DFT results

## a-InGaZnO4 at a low density of 5.53 g/cm³, In atom (neighbours O at 2.10, 2.12, 2.13 and 2.15 Å; nearest metal Ga at 3.08 Å; 2.22 Å from the defect) at an O vacancy holding one H (charge 0; as H on metal; the missing O was bonded to 2 In and 1 Ga; nearest metals In at 1.9 Å, Ga at 2.0 Å, In at 2.2 Å, Zn at 3.9 Å and Zn at 3.9 Å)
HSE06 on r2SCAN geometries results
remark: a learned potential made the glass; this form is never the stable one in HSE06
integrated s spin density within the atom's PAW sphere: 0.066 electrons
p-orbital spin population in the atom's PAW sphere: 0.051 electrons
spin-up minus spin-down d occupation in the atom's PAW sphere: 0.012 electrons

## amorphous Ga-Zn oxide (Ga:Zn = 1:2), O atom (neighbours Ga at 1.86 Å (which has 3 O), Zn at 2.01 Å (4 O), Zn at 2.02 Å (4 O), Zn at 2.05 Å (4 O); 3.18 Å from the defect) at an O vacancy (charge +1; the missing O was bonded to 3 Ga; nearest metals Ga at 1.6 Å, Ga at 1.9 Å, Ga at 2.4 Å, Zn at 3.5 Å and Zn at 3.7 Å)
LAK on r2SCAN geometries results
remark: a learned potential made the glass; this form is never the stable one in HSE06
integrated s spin density within the atom's PAW sphere: 0.006 electrons
p-orbital spin population in the atom's PAW sphere: 0.083 electrons

## amorphous Ga-Zn oxide (Ga:Zn = 5:1), O atom (neighbours Ga at 1.89 Å (which has 4 O), Ga at 1.89 Å (3 O), Ga at 1.90 Å (4 O); 3.35 Å from the defect) at an O vacancy holding one H (charge 0; as H on metal; the missing O was bonded to 3 Ga; nearest metals Ga at 1.7 Å, Ga at 1.9 Å, Ga at 2.1 Å, Ga at 3.4 Å and Ga at 3.5 Å)
LAK on r2SCAN geometries results
remark: a learned potential made the glass; it may ionize in a larger cell; this form is never the stable one in HSE06
integrated s spin density within the atom's PAW sphere: 0.007 electrons
p-orbital spin population in the atom's PAW sphere: 0.029 electrons

## amorphous mixed oxide of indium, gallium and zinc in the atomic proportions 1:2:1, O atom (neighbours Ga at 1.83 Å (which has 3 O), Zn at 1.99 Å (4 O), In at 2.12 Å (5 O); 2.9 Å from the defect) at an O vacancy holding one H (charge 0; as H on metal; the missing O was bonded to 1 In, 2 Ga and 1 Zn; nearest metals Ga at 1.7 Å, In at 1.8 Å, Ga at 2.1 Å, Zn at 2.6 Å and Zn at 3.6 Å)
r2SCAN results
remark: a learned potential made the glass; this form is never the stable one in HSE06
integrated s spin density within the atom's PAW sphere: 0.004 electrons
p-orbital spin population in the atom's PAW sphere: 0.056 electrons

## amorphous mixed oxide of indium, gallium and zinc in the atomic proportions 1:4:1, Zn atom (neighbours O at 1.89, 1.94, 2.07 and 2.14 Å; nearest metal Ga at 2.76 Å; 2.69 Å from the defect) at an O vacancy holding two H (charge +1; as two H on metals; the missing O was bonded to 3 Ga and 1 Zn; nearest metals Ga at 1.8 Å, Ga at 2.0 Å, Ga at 2.4 Å, Zn at 2.5 Å and Ga at 3.5 Å)
r2SCAN results
remark: a learned potential made the glass; the structure isn't a minimum in HSE06; this form is never the stable one in HSE06
integrated s spin density within the atom's PAW sphere: -0.002 electrons
p-orbital spin population in the atom's PAW sphere: -0.002 electrons
spin-up minus spin-down d occupation in the atom's PAW sphere: 0.001 electrons

## amorphous Ga-Zn oxide (Ga:Zn = 2:1), Zn atom (neighbours O at 1.94, 1.99, 2.02 and 2.02 Å; nearest metal Zn at 2.89 Å; 4.64 Å from the defect) at an O vacancy (charge +1; the missing O was bonded to 2 Ga and 1 Zn; nearest metals Ga at 1.5 Å, Zn at 2.3 Å, Ga at 2.4 Å, Ga at 3.0 Å and Ga at 3.1 Å)
HSE06 on r2SCAN geometries results
remark: a learned potential made the glass; this form is never the stable one in HSE06
integrated s spin density within the atom's PAW sphere: 0.003 electrons
p-orbital spin population in the atom's PAW sphere: 0.002 electrons
spin-up minus spin-down d occupation in the atom's PAW sphere: 0.001 electrons

## a-In-Zn-O (cation ratio In:Zn = 1:1), Zn atom (neighbours O at 1.93, 1.95 and 2.06 Å; H at 1.71 Å; nearest metal Zn at 2.82 Å; 1.71 Å from the defect) at an O vacancy holding two H (charge +1; as two H on metals; the missing O was bonded to 2 In and 1 Zn; nearest metals Zn at 1.8 Å, In at 2.1 Å, In at 2.2 Å, In at 3.2 Å and In at 3.4 Å)
LAK on r2SCAN geometries results
remark: a learned potential made the glass; the structure isn't a minimum in HSE06; this form is never the stable one in HSE06
integrated s spin density within the atom's PAW sphere: 0.000 electrons
p-orbital spin population in the atom's PAW sphere: 0.021 electrons
spin-up minus spin-down d occupation in the atom's PAW sphere: 0.048 electrons

## amorphous In-Ga-Zn oxide (In:Ga:Zn = 2:3:1), O atom (neighbours Ga at 1.81 Å (which has 3 O), Ga at 1.87 Å (4 O), In at 2.25 Å (5 O); 2.86 Å from the defect) at an O vacancy (charge +1; the missing O was bonded to 2 Ga and 1 Zn; nearest metals Ga at 1.8 Å, Ga at 1.8 Å, Zn at 2.7 Å, Ga at 3.5 Å and Zn at 3.5 Å)
r2SCAN results
remark: a learned potential made the glass; this form is never the stable one in HSE06
integrated s spin density within the atom's PAW sphere: 0.003 electrons
p-orbital spin population in the atom's PAW sphere: 0.067 electrons

## amorphous In-Ga-Zn oxide (In:Ga:Zn = 3:1:2), Zn atom (neighbours O at 1.88, 1.98 and 2.04 Å; nearest metal In at 2.95 Å; 2.06 Å from the defect) at an O vacancy (charge +1; the missing O was bonded to 1 In, 1 Ga and 2 Zn; nearest metals Ga at 2.0 Å, Zn at 2.1 Å, Zn at 2.3 Å, In at 2.6 Å and Ga at 3.3 Å)
r2SCAN results
remark: a learned potential made the glass; this form is never the stable one in HSE06
integrated s spin density within the atom's PAW sphere: 0.039 electrons
p-orbital spin population in the atom's PAW sphere: 0.040 electrons
spin-up minus spin-down d occupation in the atom's PAW sphere: 0.002 electrons

## amorphous In-Ga-Zn oxide (In:Ga:Zn = 1:3:6), O atom (neighbours Zn at 1.93 Å (which has 4 O), Zn at 2.03 Å (4 O), In at 2.17 Å (5 O), In at 2.29 Å (4 O); 2.9 Å from the defect) at an O vacancy (charge +1; the missing O was bonded to 1 In and 2 Zn; nearest metals In at 2.0 Å, Zn at 2.5 Å, Zn at 2.9 Å, Zn at 2.9 Å and Zn at 3.0 Å)
HSE06 on r2SCAN geometries results
remark: a learned potential made the glass; it may ionize in a larger cell; this form is never the stable one in HSE06
integrated s spin density within the atom's PAW sphere: 0.010 electrons
p-orbital spin population in the atom's PAW sphere: 0.032 electrons

## a-In-Ga-O (cation ratio In:Ga = 1:1), Ga atom (neighbours O at 1.86, 1.89 and 1.91 Å; nearest metal Ga at 3.13 Å; 1.99 Å from the defect) with the most spin in its sphere at an O vacancy (charge +1; the missing O was bonded to 3 Ga; nearest metals Ga at 2.0 Å, Ga at 2.0 Å, Ga at 2.4 Å, In at 3.4 Å and Ga at 3.7 Å)
HSE06 on r2SCAN geometries results
remark: a learned potential made the glass; it may ionize in a larger cell; this form is never the stable one in HSE06
integrated s spin density within the atom's PAW sphere: 0.186 electrons
p-orbital spin population in the atom's PAW sphere: 0.120 electrons
spin-up minus spin-down d occupation in the atom's PAW sphere: 0.003 electrons

## a-Ga-Zn-O (cation ratio Ga:Zn = 1:1), O atom (neighbours Ga at 1.86 Å (which has 4 O), Ga at 1.88 Å (4 O), Zn at 2.12 Å (5 O); H at 2.27 Å; 2.27 Å from the defect) at interstitial H (charge 0; as H on metal; nearest metals Zn at 1.8 Å, Zn at 1.9 Å, Ga at 2.5 Å, Ga at 3.2 Å and Zn at 3.5 Å)
HSE06 on r2SCAN geometries results
remark: a learned potential made the glass; the structure isn't a minimum in HSE06; this form is never the stable one in HSE06
integrated s spin density within the atom's PAW sphere: 0.004 electrons
p-orbital spin population in the atom's PAW sphere: 0.080 electrons

## amorphous In-Ga-Zn oxide (In:Ga:Zn = 1:3:2), Ga atom (neighbours O at 1.80, 1.87 and 1.92 Å; nearest metal Ga at 2.95 Å; 1.87 Å from the defect) with the most spin in its sphere at an O vacancy (charge +1; the missing O was bonded to 1 In, 1 Ga and 1 Zn; nearest metals Zn at 1.7 Å, Ga at 1.9 Å, In at 2.6 Å, Ga at 3.0 Å and Ga at 3.0 Å)
LAK on r2SCAN geometries results
remark: a learned potential made the glass; this form is never the stable one in HSE06
integrated s spin density within the atom's PAW sphere: 0.090 electrons
p-orbital spin population in the atom's PAW sphere: 0.098 electrons
spin-up minus spin-down d occupation in the atom's PAW sphere: 0.008 electrons

## amorphous mixed oxide of indium, gallium and zinc in the atomic proportions 5:1:6, O atom (neighbours Zn at 1.86 Å (which has 4 O), Zn at 1.89 Å (4 O), In at 2.05 Å (3 O); 3.53 Å from the defect) at an O vacancy (charge +1; the missing O was bonded to 2 In and 2 Zn; nearest metals In at 2.0 Å, Zn at 2.1 Å, In at 2.2 Å, Zn at 2.6 Å and Ga at 3.6 Å)
LAK on r2SCAN geometries results
remark: a learned potential made the glass; this form is never the stable one in HSE06
integrated s spin density within the atom's PAW sphere: 0.003 electrons
p-orbital spin population in the atom's PAW sphere: 0.051 electrons

## amorphous Ga-Zn oxide (Ga:Zn = 1:5), Zn atom (neighbours O at 1.96, 2.01 and 2.06 Å; nearest metal Zn at 2.77 Å; 3.25 Å from the defect) with the most spin in its sphere at an O vacancy holding one H (charge 0; as H on metal; the missing O was bonded to 4 Zn; nearest metals Zn at 1.8 Å, Zn at 1.8 Å, Zn at 2.2 Å, Zn at 2.7 Å and Zn at 3.3 Å)
LAK on r2SCAN geometries results
remark: a learned potential made the glass; it may ionize in a larger cell; this form is never the stable one in HSE06
integrated s spin density within the atom's PAW sphere: 0.088 electrons
p-orbital spin population in the atom's PAW sphere: 0.063 electrons
spin-up minus spin-down d occupation in the atom's PAW sphere: 0.002 electrons

## amorphous In-Ga-Zn oxide (In:Ga:Zn = 2:1:2), O atom (neighbours Ga at 1.95 Å (which has 5 O), Zn at 2.08 Å (4 O), In at 2.15 Å (4 O), In at 2.46 Å (6 O); 2.68 Å from the defect) at an O vacancy (charge +1; the missing O was bonded to 1 In, 1 Ga and 1 Zn; nearest metals Ga at 1.7 Å, Zn at 2.0 Å, In at 2.1 Å, In at 3.3 Å and Zn at 3.4 Å)
r2SCAN results
remark: a learned potential made the glass; the structure isn't a minimum in HSE06; this form is never the stable one in HSE06
integrated s spin density within the atom's PAW sphere: 0.006 electrons
p-orbital spin population in the atom's PAW sphere: 0.080 electrons